r²SCAN+SOC gives TaCrC (tantalum chromium carbide) (space group P3m1) ((11-20) plane strained biaxially by +1.5%, remaining dimensions unchanged) a calculated band gap of 0.00 eV. r2SCAN meta-GGA gives InAl4P4As (space group R3m) a lowest optical phonon at the zone centre (negative if imaginary) of 51.85 cm⁻¹. r2SCAN meta-GGA predicts that Ti2V2C3 (titanium vanadium carbide) (space group I4/mmm) has a volume of 10.7 Å³ per atom. rVV10 predicts that the Al-In-Ga compound Al2InGa (space group P4/mmm) has a volume of 20.4 Å³ per atom.